Simulation summary

Crystal; Space group; Case; Functional; Remark; Result
(110) HfPtCuIn surface; F-43m, #216; 9.1 Å thick layer; HSEsol+SOC; -; computed band gap 0.00 eV
ordered Ge₀.₁₂₅Si₀.₈₇₅; Pmn2₁, #31; neutral Si self-interstitial (Siᵢ), 32-site supercell; DFT-HSE06; -; computed gap between filled and empty levels 0.000 eV
(10-10) HfNiGa surface; P-62m, #189; 17.6 Å thick layer; DFT-PBEsol; -; density of states within about 0.2 eV of the Fermi level 0.498 states/eV per atom
Sr4FeSbO8; Cmmm; As substituting for O (next to 1 Fe), 1 in 16; r2SCAN+rVV10; "not the ground state; doubtful: it includes the strain energy of another functional's geometry"; substitution energy 5.69 eV
ZrPd₆Sb; P4/mmm, #123; -; SCAN+rVV10; -; density of states within about 0.4 eV of the Fermi level 0.418 states/eV per atom
KRbReBr₆; F-43m, #216; -; DFT-r2SCAN; not the ground state; formation energy -1.35 eV/atom
(100) La₆Ag₅Al surface; Cmmm, #65; 7.9 Å thick layer; optPBE-vdW; -; density of states within about 0.2 eV of the Fermi level 1.215 states/eV per atom
Ge₄Si₃; Cm, #8; neutral vacancy on the Si sublattice (VSi) (site 4 of 6), 42-site supercell; r2SCAN-L; -; computed gap between filled and empty levels 0.000 eV